optB88-vdW//r²SCAN+rVV10 gives MoCl5 adsorbed on a full inhibitor layer of butanal (bound by butanal → C4H7O* + ½ H2; 3.8 per nm²) on bare (0001) face of ruthenium (1.57 nm² supercell) (remark: not checked against measurements; it binds more strongly between the inhibitors; the adsorbed precursor is ionized, so this holds only at about one per cell) a molecular E_ads, negative for exothermic adsorption of -1.36 eV.
optB88-vdW//r²SCAN+rVV10 gives triisobutylaluminium adsorbed on amorphous SiO2 surface with an OH density of 4.1 nm⁻² (1.45 nm² supercell) (remark: not checked against measurements; one patch of a glass that a learned potential made; the slab has a lower form) a molecular E_ads, negative for exothermic adsorption of -1.67 eV.
optB88-vdW//r²SCAN+rVV10 predicts that HfCl4 adsorbed on a full inhibitor layer of hexanethiol (bound by HexSH → C6H13S* + ½ H2; 6.1 per nm²) on bare (110) face of tungsten (1.48 nm² supercell) (remark: not checked against measurements) has a molecular E_ads, negative for exothermic adsorption of -0.33 eV.
r²SCAN+rVV10 gives MoO2Cl2 adsorbed on a full inhibitor layer of hexamethyldisilazane (bound by SiMe3(NHSiMe3) + H* → SiC3H9* + SiC3H11N; 2.7 per nm²), less one molecule per cell, on amorphous Al2O3 surface with an OH density of 7.2 nm⁻² (1.11 nm² supercell) (remark: not checked against measurements; one patch of a glass that a learned potential made; the slab has a lower form) a molecular E_ads, negative for exothermic adsorption of -1.25 eV.
r²SCAN+rVV10 gives MoO2Cl2 adsorbed on a full inhibitor layer of acetic acid (bound by AcOH → C2H3O2* + ½ H2; 6.7 per nm²) on bare Cu(111) (1.48 nm² cell) (remark: not checked against measurements) a molecular E_ads, negative for exothermic adsorption of -0.54 eV.
rev-vdW-DF2//r²SCAN+rVV10 predicts that tetrakis(dimethylamido)hafnium adsorbed on a full inhibitor layer of trichloro(propyl)silane (bound by Si(nPr)Cl3 + H* → SiC3H7Cl2* + HCl; 2.5 per nm²), less one molecule per cell, on amorphous HfO2 surface with an OH density of 6.7 nm⁻² (1.19 nm² supercell) (remark: not checked against measurements; one patch of a glass that a learned potential made) has a molecular E_ads, negative for exothermic adsorption of -0.82 eV.
r²SCAN+rVV10 gives MoOCl4 adsorbed on a full inhibitor layer of aniline (bound by aniline → C6H6N* + ½ H2; 2.6 per nm²), less one molecule per cell, on bare (110) face of molybdenum (1.54 nm² supercell) (remark: not checked against measurements) a molecular E_ads, negative for exothermic adsorption of -6.16 eV.
ωB97M-V//r²SCAN+rVV10 predicts that HfI4 adsorbed on m-ZrO2(-111) hydroxylated with 4.5 bridging OH nm⁻² (1.33 nm² supercell) (remark: not checked against measurements; includes a rearrangement of the surface) has a molecular E_ads, negative for exothermic adsorption of -3.66 eV.
rev-vdW-DF2//r²SCAN+rVV10 predicts that MoCl5 adsorbed on a full inhibitor layer of (dimethylamino)trimethylsilane (bound by SiMe3(NMe2) + H* → SiC3H9* + C2H7N; 2.8 per nm²), less one molecule per cell, on Cu2O(100) with 5.6 bridging OH per nm² (a model of copper's native oxide) (1.43 nm² cell) (remark: not checked against measurements) has a molecular E_ads, negative for exothermic adsorption of -1.52 eV.
ωB97M-V//r²SCAN+rVV10 gives MoO2Cl2 adsorbed on a full inhibitor layer of benzotriazole (bound by benzotriazole + NH2* → C6H4N3* + NH3; 3.4 per nm²) on amorphous Si3N4 with 4.3 NH2 and 4.3 NH per 100 Å² of surface (1.16 nm² supercell) (remark: not checked against measurements; one patch of a glass that a learned potential made; the slab has a lower form) a molecular E_ads, negative for exothermic adsorption of -0.88 eV.
r²SCAN+rVV10 gives bis(ethylcyclopentadienyl)ruthenium adsorbed on a full inhibitor layer of pivalic acid (bound by tBuCOOH → C5H9O2* + ½ H2; 3.9 per nm²) on TiN (100), bare (1.78 nm² supercell) (remark: not checked against measurements; its electronic state is in doubt; the reference layer relaxed to a lower form) a molecular E_ads, negative for exothermic adsorption of -0.54 eV.
r²SCAN+rVV10 gives MoCl5 adsorbed on a full inhibitor layer of acetylacetone (enol) (bound by Hacac + OH* → C5H7O2* + H2O; 3.1 per nm²), less one molecule per cell, on amorphous Ta2O5 surface with an OH density of 4.7 nm⁻² (1.27 nm² supercell) (remark: not checked against measurements; one patch of a glass that a learned potential made; the slab has a lower form) a molecular E_ads, negative for exothermic adsorption of -1.43 eV.